Ti₃Se(010) (space group #63), 4.7 Å film
functional: r2SCAN
average nearest-neighbour interatomic distance: 2.622 Å
film thickness (nucleus to nucleus): 2.932 Å
shortest nearest-neighbor distance: 2.618 Å

ZrSrO₃ (space group #62), In_Sr, 1 in 8
functional: r2SCAN
computed largest E_g near the Fermi energy: 2.058 eV
computed HOMO-LUMO energy gap ΔE_HL: 0.943 eV

NbZr₃Se₈ (space group #166), 2D slab, 1 layer
functional: PET-OMat-S (machine-learned potential)
remark: doubtful: it includes the strain energy of another functional's geometry
formation energy from the elements: -1.19 eV/atom

stannite-type SnHgCu₂Te₄, W_Sn, 1 in 4
functional: HSE06
remark: doubtful
total magnetization of the cell: 0.251 μB
maximum local spin moment: 0.396 μB

VNiNa₂F₇ (space group #74), neutral vanadium-on-nickel antisite, 44-atom cell
functional: r2SCAN
remark: not the ground state
maximum local spin moment: 1.972 μB

GaZn₄Zr₅ (space group #123)
functional: HSE06
remark: doubtful: it includes the strain energy of another functional's geometry
formation energy from the elements: -0.31 eV/atom

RbCl₂F(010) (space group #8), 6.9 Å film
functional: HISS
ionization potential: 7.79 eV

GaIn₂Mg₆ (space group #71)
functional: PBEsol
electronic DOS in a window of about ±0.4 eV centered on the Fermi energy: 0.361 states/eV per atom
ΔH_mix relative to Mg₈Ga (I4/mmm) and In₈Ga (I4/mmm): -80.57 meV per atom

Zr5Te6 (space group P-3m1), K substituting for Zr (site 1 of 4), 1 in 15
functional: vdW-DF-cx
remark: doubtful: it includes the strain energy of another functional's geometry
substitution energy: 2.00 eV

suredaite (SnPbS₃), (010) facet, 3.9 Å film
functional: PBEsol
average nearest-neighbour interatomic distance: 2.462 Å
film thickness (nucleus to nucleus): 2.990 Å
shortest nearest-neighbor distance: 2.375 Å

UCs₂I₄Br₂ (space group #139)
functional: HSE06
remark: doubtful: it includes the strain energy of another functional's geometry
formation energy from the elements: -1.72 eV/atom

In₉Zr₂ (space group #147), V_Zr×, 33-atom cell
functional: PBEsol
electronic DOS in a window of about ±0.4 eV centered on the Fermi energy: 0.412 states/eV per atom

Cu₂LaSb₂ (space group #67), Cd_Sb (4-fold site), 1 in 12
functional: PET-OMat-S (machine-learned potential)
substitution energy: -0.10 eV

Co3Cu (space group R-3m), (11-20) surface, 6.1 Å film
functional: HISS
remark: doubtful: the cells may be in different spin or electronic states, so their differences needn't come from the stated change
E_vac − E_F: 4.20 eV

cubic Laves phase Co₂Ti, Nb_Co, 1 in 16
functional: HSE06
substitution energy: -0.67 eV

Sc2AuGa3 (space group P3m1)
functional: HSE06
remark: doubtful: it includes the strain energy of another functional's geometry
formation energy from the elements: -0.74 eV/atom

PdAu3In2 (space group C2/m)
functional: PBEsol
atomic volume: 18.2 A^3/atom

Al5NP3As (space group Imm2), (010) surface, 3.8 Å film
functional: HSE12
computed E_g^dir: 2.551 eV

La2Pd5Zn2 (space group P4/mmm), neutral Zn vacancy, 36-atom cell
functional: r2SCAN
electronic DOS in a window of about ±0.4 eV centered on the Fermi energy: 0.416 states/eV per atom

Pd₃Sr₂ (space group #64)
functional: MACE-MPA-0 (machine-learned potential)
G_VRH: 23.35 GPa
aggregate Young's modulus Y (VRH): 61.30 GPa
isotropic Poisson ratio (VRH): 0.313
aggregate compressional wave velocity V_P: 3.558 km s⁻¹
polycrystalline transverse sound velocity: 1.858 km s⁻¹
Debye temperature Θ_D from the average sound velocity: 213.7 K

Zn₃Fe₃NbZr₅ (space group #35)
functional: SevenNet-0 (machine-learned potential)
atomic volume: 16.9 A^3/atom

Ca₂GeSiN₄ (space group #82), Ga_Si, 1 in 4
functional: PBEsol
substitution energy: 3.85 eV

AuPt₅ (space group #123)
functional: r2SCAN
atomic volume: 15.6 A^3/atom

VTi₂WC₄ (space group #166), Fe_W, 1 in 4
functional: r2SCAN
electronic DOS in a window of about ±0.4 eV centered on the Fermi energy: 0.343 states/eV per atom